Computed values

compound & symmetry & system & theory & HSE06 Boltzmann-transport mean phonon thermal conductivity at 300 K with mass substitution on one element [W/m-K] & maximum directional κ_lat at T = 300 K from the phonon BTE with HSE06 force constants and an artificial mass for one element [W/m-K] & smallest principal value of the HSE06 BTE lattice thermal conductivity tensor at 300 K with the mass of one element artificially altered [W/m-K] & κ_ph along the most conductive direction divided by κ_ph along the least conductive at 300 K (Peierls–Boltzmann equation, HSE06, one element's mass artificially changed) & average isotopically pure lattice thermal conductivity at 300 K (BTE, HSE06, atomic mass of one element changed) [W/m-K] & mean frequency-normalised phonon broadening at 300 K from HSE06 Boltzmann transport with one element's atomic mass artificially changed [%] \\
\hline
Ca2SiO4 & P-3m1 & temperature: 300, mass of: Si, mass: 72.6 & Boltzmann equation in the hybrid HSE06, with Si's mass set to 72.6 & 3.86 & 6.46 & 2.56 & 2.52 & 3.91 & 2.15 \\